First-principles data

Q: What does G0W0@ωB97X-D3(BJ)//ωB97X-D3(BJ) give for gaseous Ti(OtBu)2 (name: bis(tert-butoxo)titanium) (remark: not checked against measurements)?
A: The electron binding energy of occupied level 1, numbered downward from the highest with degenerate levels taken together is 6.4 eV, the electron binding energy of occupied level 2, numbered downward from the highest with degenerate levels taken together is 7.6 eV, the electron binding energy of occupied level 3, numbered downward from the highest with degenerate levels taken together is 9.8 eV, the electron binding energy of occupied level 4, numbered downward from the highest with degenerate levels taken together is 10.3 eV, the electron binding energy of occupied level 5, numbered downward from the highest with degenerate levels taken together is 12.4 eV and the electron binding energy of occupied level 6, numbered downward from the highest with degenerate levels taken together is 12.7 eV.

Task: estimate the DFT-r2SCAN result for B trapped at a vacancy of Ta in trigonal ditantalum nitride (P-31m) (B with 5 Ta and 2 N neighbors) (remark: not checked against measurements; the lowest interstitial has a host atom off its site, which may take a high barrier to reach; in the undisturbed crystal it would dissolve less, bind to vacancies more strongly and perhaps move faster; a site further from the vacancy may bind it more).
Answer: ZPE-uncorrected E_bind(B_i–vacancy) with attraction taken as positive 0.00 eV and ZPE-corrected binding energy of interstitial boron to the vacancy (positive for attraction) 0.02 eV

Task: estimate the DFT-r2SCAN result for Al in place of Si at the coincidence-lattice heterointerface of C54 TiSi₂(001) and body-centred cubic Ta(110) (substituting for Si 3.4 Å from the interface plane, one solute atom per 1.18 nm², matched at 6:15 surface cells, rotated by 10.7°, Ta strained by 1.6% and 0.2%, with a the shortest axis and c the longest) (remark: not checked against measurements; an idealized interface, with no sites tried inside the Ta).
Answer: impurity segregation energy with respect to a substitutional lattice site in bulk TiSi₂ (negative if bound) -0.24 eV

Q: What does ωB97M-V//ωB97X-D3(BJ) give for gaseous W(CO)4(thf) (name: tetracarbonyl(tetrahydrofuran)tungsten)?
A: The root-mean-square radius of the excess electron's orbital at the optimized anion geometry is 2.2 Å.

Q: What does harmonic transition-state theory on RPBE//rev-vdW-DF2 give for the reaction Si3H8* → SiH3SiH2* + SiH3* on Ru/Si-terminated CsCl-type RuSi(110) precovered with 3.1 PF3 per nm² (simulation cell of 0.97 nm² in the surface plane) (remark: an adsorbate has partly split; it may split as it lands; the saddle has no imaginary mode on a rigid slab; the barrier may be too low, as DFT didn't follow the whole path)?
A: The log10 k_fwd (s⁻¹) at 200 °C is 1.5, the log10 k_fwd (s⁻¹) at 300 °C is 3.4 and the log10 k_fwd (s⁻¹) at 400 °C is 4.7.

Task: estimate the DD-r2SCAN result for a chromium-for-aluminum substitution in zinc-blende aluminum arsenide (F-43m) (lowest-energy configuration for each charge state) (remark: not checked against measurements).
Answer: V_rel (q = -1, EF = VBM) 4.8 Å^3, V_rel (q = -1, EF = CBM) 7.7 Å^3, lower bound over defect orientations of the formation energy change per unit tensile biaxial strain in the (001) plane, charge -1, Fermi level at VBM -80 meV/%, maximum dE_f/dε over defect orientations for biaxial tensile strain in the (001) plane, q = -1, EF at the VBM 4 meV/%, dE_f/dε for uniaxial stress ∥ [110] (ε > 0 in tension, q = -1, EF = E_VBM, min. over orientations) -40 meV/% and maximum strain derivative of the defect formation energy over orientations, uniaxial tension along [110], charge state -1, Fermi level at the VBM 2 meV/%

Q: What does r2SCAN+rVV10 give for the etch step *Al + *OH + HF(g) → *Al-F + H2O(g) (HF turning OH into H2O) on Al₂O₃(1-102) (α phase) with a hydroxylated surface of 4.1 terminal and 4.1 bridging OH per square nanometre (periodic slab with a lateral area of 1.22 nm²)?
A: The bond length d_Al–F in the product for the bond formed in the reaction is 1.71 Å.

Q: What does DFT-HSE06 give for a pair made of a sulfur-for-nitrogen substitution and a nitrogen-site vacancy in wurtzite gallium(III) nitride (P6₃mc) (charge +1, spin 1/2, about C1 symmetry, nucleus: Ga with 3 N at 1.93 to 1.95 Å, with the most spin) (remark: the isotropic part lacks core polarization)?
A: The A_iso(⁶⁹Ga) is 638 MHz and the ⁶⁹Ga anisotropic hyperfine parameter b (A∥ = a + 2b) is 35.3 MHz.

Task: estimate the HSE06 on r2SCAN geometries result for a Ga atom (bonded to 4 O; to 5 O without the defect; 2.42 Å from the defect) at an O vacancy (charge +2; the missing O was bonded to 3 In and 1 Ga; nearest metals In at 2.3 Å, In at 2.4 Å, Ga at 2.4 Å, In at 2.5 Å and Ga at 3.7 Å) in In-Ga-Zn oxide (amorphous, 3:2:1 metal atomic ratio) (remark: such values missed their lab check; a learned potential made the glass).
Answer: nuclear quadrupole coupling constant C_Q of ⁷¹Ga 18.3 MHz

Q: What does DD-PBE0 on HSE06 geometries give for a pair made of a zirconium-for-hafnium substitution and interstitial oxygen in monoclinic hafnium dioxide (charge -1, spin 1/2, about C1 symmetry, nucleus: Hf with 8 O at 2.05 to 2.32 Å, 2.18 Å from the atom with the most spin) (remark: this charge is never the stable one)?
A: The local spin population from Voronoi analysis is -0.012 electrons.

Task: estimate the r2SCAN+rVV10 result for aluminum (100) surface, bare before adsorption, with 9.4 × 10¹⁴ S atoms/cm² adsorbed (lateral cell area of 1.27 nm²) (remark: a rebuilt layer, which a real surface needn't reach; from a provisional projection).
Answer: pre-modification mean ICOHP of intact back bonds to Al for lifted surface Al coordinated by 4 added S -2.58 eV and average ICOHP of the intact back bonds to Al after modification, for a lifted surface Al atom bonded to 4 added S -0.55 eV

Task: estimate the harmonic transition-state theory on r2SCAN+rVV10//rev-vdW-DF2 result for the reaction Ru(EtCp)(dmpd)* → Ru(cyclo[C(CHCH3)CHCHCHCH])(dmpd)* + H* on Ru(0001) (dmpd: 2,4-dimethylpentadienyl) (remark: the same calculation in rev-vdW-DF2 missed its lab check on barriers; an adsorbate's ring lies on the surface, and has nearly left its metal).
Answer: 300 °C reverse rate constant per site at unit coverages, log10(k/s⁻¹) -16.2

Task: estimate the LAK on r2SCAN geometries result for a Zn atom (bonded to 4 O; 2.54 Å from the defect) at interstitial H (charge -1; as a hydroxyl; nearest metals Zn at 2.2 Å, Zn at 2.4 Å, Zn at 2.4 Å, Zn at 2.5 Å and Zn at 2.6 Å) in amorphous Ga-Zn oxide (Ga:Zn = 1:2) (remark: such values missed their lab check; a learned potential made the glass; metals trap two of the electrons, and in HSE06 such forms are almost never as stable as charge +1; includes a lasting rearrangement of the glass).
Answer: ⁶⁷Zn quadrupolar coupling constant C_Q 36.8 MHz

Q: What does DFT-HSE06 give for V_O + N near the interface of o-Hf₀.₅Zr₀.₅O₂(100) on amorphous Al₂O₃ (0.0 Å from interface 1 on the amorphous Al₂O₃ side) (remark: one site in one model; its depth differs with its charge)?
A: The total spin magnetic moment (q = +5) is 0.00 μ_B, the minimum bond length at the N atom (N–O bond), charge state +5 is 1.210 Å and the q_IAO(N), charge state +5 is 0.34 e.

Task: estimate the DFT-HSE06 result for a pair made of a hafnium-for-silicon substitution and a nitrogen-site vacancy in β-silicon nitride (charge 0, spin 1/2, on the N site with 3 Si at a mean 1.73 Å, about Cs symmetry, nucleus: N with 3 Si at 1.73 to 1.74 Å, 5.29 Å from the atom with the most spin, mean of 2 alike).
Answer: isotropic ¹⁴N hfcc 1.58 MHz, ¹⁴N dipolar HFCC A_dip (A∥ = A_iso + 2A_dip) 0.17 MHz, CQ(¹⁴N) -2.37 MHz, ηQ 0.07, local spin population from Voronoi analysis 0.003 electrons and s-orbital spin population in the atom's PAW sphere 0.001 electrons

Task: estimate the LAK on r2SCAN geometries result for a Zn atom (bonded to 5 O; 2.20 Å from the defect) at an O vacancy (charge 0; the missing O was bonded to 2 In, 1 Ga and 1 Zn; nearest metals Ga at 2.2 Å, Zn at 2.2 Å, In at 2.3 Å, In at 2.6 Å and In at 3.0 Å) in In-Ga-Zn oxide (amorphous, 2:1:1 metal atomic ratio) (remark: such values missed their lab check; a learned potential made the glass; includes a lasting rearrangement of the glass).
Answer: ⁶⁷Zn quadrupolar coupling constant C_Q 26.6 MHz